Calculated properties

1. SnMg4Se2STe2 in Pm: SevenNet-0 (machine-learned potential) energy of mixing from Mg4SnS3Te2 and Mg4SnSe3Te2 in the R3m structure 3.042 meV/atom